triclinic BiCuMo2O8 [P1, No. 1] / DFT-r2SCAN / static dielectric constant 56.6
monoclinic CaSeO4·2H2O [C2/c, No. 15] / r²SCAN and r²SCAN+rVV10 / static dielectric constant 6.2
rhombohedral Na3AuS2 [R-3c, No. 167] / DFT-r2SCAN / static dielectric constant 7.3
tetragonal lithium nitridotungstate [P42/nmc, No. 137] / DFT-r2SCAN / static dielectric constant 9.2